Task: estimate the GGA-PBEsol result for 2-manganese tetraphosphide(010) [P-1] (thickness t = 16.1 Å) (remark: doubtful).
Answer: work function 5.17 eV

Task: estimate the r²SCAN result for neutral antisite lithium on the aluminum sublattice in Al2GaLi3O6 [C2/m] (36 atoms/cell).
Answer: computed widest gap near the Fermi level 5.772 eV and computed gap between filled and empty levels 0.000 eV

Q: What does GGA-PBE give for neutral antisite bismuth on the indium sublattice (site 1 of 2) in InAlAsBi [Pm] (32-atom supercell, referenced to the pure elements)?
A: The defect formation energy is 0.78 eV.

Q: What does GGA-PBEsol give for a (100) slab of hafnium zirconate (HfZrO4) [I-4m2] (thickness t = 8.0 Å)?
A: The electron affinity is 2.79 eV.